Computed values

When H2 adsorbed on a full inhibitor layer of methanethiol (bound by MeSH → CH3S* + ½ H2; 8.1 per nm²) on bare W(110) (1.48 nm² cell) is calculated with optB88-vdW//r²SCAN+rVV10 (remark: r2SCAN+rVV10 missed its lab check on layers' densities and losses), the ΔE_ads for the molecularly adsorbed state (negative = stable) is -0.08 eV. We ran r²SCAN+rVV10 on HfCl4 adsorbed on a full inhibitor layer of (dimethylamino)trimethylsilane (bound by SiMe3(NMe2) → SiC5H14N* + ½ H2; 2.2 per nm²), less one molecule per cell, on clean (10-10) surface of ruthenium (0.92 nm² cell) (remark: not checked against measurements; r2SCAN+rVV10's magnetism here may be an artefact) and found that its ΔE_ads for the molecularly adsorbed state (negative = stable) is -3.61 eV. We ran optB88-vdW//r²SCAN+rVV10 on (ethylcyclopentadienyl)(pyrrolyl)ruthenium adsorbed on a full inhibitor layer of butanethiol (bound by BuSH → C4H9S* + ½ H2; 6.1 per nm²), less one molecule per cell, on bare Cu(111) (1.48 nm² cell) (remark: not checked against measurements) and found that its ΔE_ads for the molecularly adsorbed state (negative = stable) is -0.86 eV. We ran r²SCAN+rVV10 on MoF6 adsorbed on a full inhibitor layer of aniline (bound by aniline → C6H6N* + ½ H2; 2.6 per nm²) on clean (110) surface of molybdenum (1.54 nm² cell) (remark: not checked against measurements; the adsorbed precursor is ionized, so this holds only at about one per cell) and found that its ΔE_ads for the molecularly adsorbed state (negative = stable) is -2.11 eV. We ran optB88-vdW//r²SCAN+rVV10 on (ethylcyclopentadienyl)(pyrrolyl)ruthenium adsorbed on a full inhibitor layer of bis(dimethylamino)dimethylsilane (bound by SiMe2(NMe2)2 → SiC4H12N* + C2H6N*; 1.1 per nm²) on clean TiN(100) surface (1.78 nm² cell) (remark: not checked against measurements; its electronic state is in doubt) and found that its ΔE_ads for the molecularly adsorbed state (negative = stable) is -0.80 eV. When bis(ethylcyclopentadienyl)ruthenium adsorbed on a full inhibitor layer of octylphosphonic acid (bound by OctPO3H2 + OH* → PC8H18O3* + H2O; 4.1 per nm²) on amorphous SiO2 surface bearing 4.1 OH groups per nm² (1.45 nm² cell) is calculated with ωB97M-V//r²SCAN+rVV10 (remark: not checked against measurements; one patch of a glass that a learned potential made; the slab has a lower form), the ΔE_ads for the molecularly adsorbed state (negative = stable) is -0.72 eV. When tetrakis(dimethylamido)hafnium adsorbed on a full inhibitor layer of butanoic acid (bound by nPrCOOH + OH* → C4H7O2* + H2O; 5.0 per nm²) on amorphous HfO2 surface bearing 6.7 OH groups per nm² (1.19 nm² cell) is calculated with optB88-vdW//r²SCAN+rVV10 (remark: not checked against measurements; one patch of a glass that a learned potential made), the ΔE_ads for the molecularly adsorbed state (negative = stable) is -0.97 eV. When (cyclopentadienyl)tris(dimethylamido)hafnium adsorbed on clean TiC(100) surface (1.21 nm² cell) is calculated with optB88-vdW//r²SCAN+rVV10 (remark: not checked against measurements), the ΔE_ads for the molecularly adsorbed state (negative = stable) is -1.61 eV. We ran RPBE//r²SCAN+rVV10 on H2O adsorbed on a full inhibitor layer of (dimethylamino)trimethylsilane (bound by SiMe3(NMe2) + H* → SiC3H9* + C2H7N; 2.5 per nm²) on model Ru native oxide: disordered RuO2 overlayer on Ru(0001), 3.8 OH per nm² (1.57 nm² cell) (remark: r2SCAN+rVV10 missed its lab check on layers' densities and losses; its electronic state is in doubt; one patch of a glass that a learned potential made) and found that its ΔE_ads for the molecularly adsorbed state (negative = stable) is -0.19 eV. We ran rev-vdW-DF2//r²SCAN+rVV10 on bis(acetylacetonato)dioxomolybdenum adsorbed on a full inhibitor layer of (dimethylamino)trimethylsilane (bound by SiMe3(NMe2) + H* → SiC3H9* + C2H7N; 2.7 per nm²) on amorphous Al2O3 surface bearing 7.2 OH groups per nm² (1.11 nm² cell) (remark: not checked against measurements; one patch of a glass that a learned potential made; the slab has a lower form) and found that its ΔE_ads for the molecularly adsorbed state (negative = stable) is -0.76 eV. We ran rev-vdW-DF2//r²SCAN+rVV10 on bis(ethylcyclopentadienyl)ruthenium adsorbed on a full inhibitor layer of ethanol (bound by EtOH + OH* → C2H5O* + H2O; 3.4 per nm²) on amorphous MoO3, OH coverage 4.1 nm⁻² (native MoOx model) (1.46 nm² cell) (remark: not checked against measurements; its electronic state is in doubt; one patch of a glass that a learned potential made) and found that its ΔE_ads for the molecularly adsorbed state (negative = stable) is -0.88 eV. When methoxo(methyl)bis(methylcyclopentadienyl)hafnium adsorbed on clean NiAl(110) surface (0.92 nm² cell) is calculated with rev-vdW-DF2//r²SCAN+rVV10 (remark: not checked against measurements), the ΔE_ads for the molecularly adsorbed state (negative = stable) is -1.05 eV.